Computed values

Q: What does r²SCAN give for LaYMg₂ [P4/mmm]?
A: The plasma frequency is 2.63 eV, the Fermi velocity vF (rms) is 2.99 ×10⁵ m/s, the product of resistivity and mean free path is 23.5 ×10⁻¹⁶ Ω m², the lowest plasma frequency ωp is 2.58 eV, the largest principal value of ωp is 2.72 eV and the ρλ along the most favorable axis is 19.7 ×10⁻¹⁶ Ω m².